Computed values

Calculations on Ru in solid solution in Ni2Si [Pnma] (Δμi ≤ 0 and vacancy E_f ≥ 0 as the only bounds on the rich limits, no limits from other compounds) with PBEsol on r2SCAN geometries (remark: not checked against measurements) yield an equilibrium activation energy for diffusion by the interstitial mechanism, relative to its most stable site (Ni-rich limit) of 4.96 eV and an equilibrium activation energy for diffusion by the interstitial mechanism, relative to its most stable site (Si-rich limit) of 5.90 eV.
With optB86b-vdW on r2SCAN geometries, we obtain for Rh in solid solution in TaC [Fm-3m] (Δμi ≤ 0 and vacancy E_f ≥ 0 as the only bounds on the rich limits, no limits from other compounds) (remark: not checked against measurements) an equilibrium activation energy for diffusion by the interstitial mechanism, relative to its most stable site (Ta-rich limit) of 6.90 eV and an equilibrium activation energy for diffusion by the interstitial mechanism, relative to its most stable site (C-rich limit) of 7.49 eV.
With optB86b-vdW on r2SCAN geometries, we obtain for dissolved Hf in WN [Pm-3m] (rich limits set by the pure elements or spontaneous vacancies, ignoring other compounds) (remark: not checked against measurements; this route is in doubt) an equilibrium activation energy for diffusion by the interstitial mechanism, relative to its most stable site (W-rich limit) of 6.17 eV and an equilibrium activation energy for diffusion by the interstitial mechanism, relative to its most stable site (N-rich limit) of 6.72 eV.
Calculations on Mg in solid solution in Nb2N [P-31m] (Δμi ≤ 0 and vacancy E_f ≥ 0 as the only bounds on the rich limits, no limits from other compounds) with optB86b-vdW on r2SCAN geometries (remark: not checked against measurements) yield an equilibrium activation energy for diffusion by the interstitial mechanism, relative to its most stable site (Nb-rich limit) of 6.55 eV and an equilibrium activation energy for diffusion by the interstitial mechanism, relative to its most stable site (N-rich limit) of 8.13 eV.
With optB86b-vdW on r2SCAN geometries, we obtain for Ta in solid solution in ZrB2 [P6/mmm] (Δμi ≤ 0 and vacancy E_f ≥ 0 as the only bounds on the rich limits, no limits from other compounds) (remark: not checked against measurements; may not be converged with the cell's size; this route is in doubt) an equilibrium activation energy for diffusion by the interstitial mechanism, relative to its most stable site (Zr-rich limit) of 13.74 eV and an equilibrium activation energy for diffusion by the interstitial mechanism, relative to its most stable site (B-rich limit) of 16.90 eV.
Calculations on Sb in solid solution in V2N [P-31m] (Δμi ≤ 0 and vacancy E_f ≥ 0 as the only bounds on the rich limits, no limits from other compounds) with optB86b-vdW on r2SCAN geometries (remark: not checked against measurements) yield an equilibrium activation energy for diffusion by the interstitial mechanism, relative to its most stable site (V-rich limit) of 4.45 eV and an equilibrium activation energy for diffusion by the interstitial mechanism, relative to its most stable site (N-rich limit) of 6.10 eV.
Calculations on Fe in solid solution in Ta2N [P-31m] (Δμi ≤ 0 and vacancy E_f ≥ 0 as the only bounds on the rich limits, no limits from other compounds) with RPBE on r2SCAN geometries (remark: not checked against measurements) yield an equilibrium activation energy for diffusion by the interstitial mechanism, relative to its most stable site (Ta-rich limit) of 3.96 eV and an equilibrium activation energy for diffusion by the interstitial mechanism, relative to its most stable site (N-rich limit) of 5.14 eV.
With optB86b-vdW on r2SCAN geometries, we obtain for Ti in solid solution in RhSi [Pnma] (Δμi ≤ 0 and vacancy E_f ≥ 0 as the only bounds on the rich limits, no limits from other compounds) (remark: not checked against measurements) an equilibrium activation energy for diffusion by the interstitial mechanism, relative to its most stable site (Rh-rich limit) of 3.51 eV and an equilibrium activation energy for diffusion by the interstitial mechanism, relative to its most stable site (Si-rich limit) of 3.52 eV.
With r2SCAN, we obtain for Re in solid solution in IrSi [Pnma] (Δμi ≤ 0 and vacancy E_f ≥ 0 as the only bounds on the rich limits, no limits from other compounds) (remark: not checked against measurements) an equilibrium activation energy for diffusion by the interstitial mechanism, relative to its most stable site (Ir-rich limit) of 3.73 eV and an equilibrium activation energy for diffusion by the interstitial mechanism, relative to its most stable site (Si-rich limit) of 5.19 eV.
Calculations on Be in solid solution in TaN [P-62m] (Δμi ≤ 0 and vacancy E_f ≥ 0 as the only bounds on the rich limits, no limits from other compounds) with optB86b-vdW on r2SCAN geometries (remark: not checked against measurements; may not be converged with the cell's size; this route is in doubt) yield an equilibrium activation energy for diffusion by the interstitial mechanism, relative to its most stable site (Ta-rich limit) of 3.53 eV and an equilibrium activation energy for diffusion by the interstitial mechanism, relative to its most stable site (N-rich limit) of 6.21 eV.
Calculations on Pt in solid solution in Mo3Si [Pm-3n] (Δμi ≤ 0 and vacancy E_f ≥ 0 as the only bounds on the rich limits, no limits from other compounds) with optB86b-vdW on r2SCAN geometries (remark: not checked against measurements; a lower, disordered structure isn't counted; this route is in doubt) yield an equilibrium activation energy for diffusion by the interstitial mechanism, relative to its most stable site (Mo-rich limit) of 7.34 eV and an equilibrium activation energy for diffusion by the interstitial mechanism, relative to its most stable site (Si-rich limit) of 6.12 eV.
With PBEsol on r2SCAN geometries, we obtain for Nb in solid solution in TiN [Fm-3m] (Δμi ≤ 0 and vacancy E_f ≥ 0 as the only bounds on the rich limits, no limits from other compounds) (remark: not checked against measurements; this route is in doubt) an equilibrium activation energy for diffusion by the interstitial mechanism, relative to its most stable site (Ti-rich limit) of 11.74 eV and an equilibrium activation energy for diffusion by the interstitial mechanism, relative to its most stable site (N-rich limit) of 14.28 eV.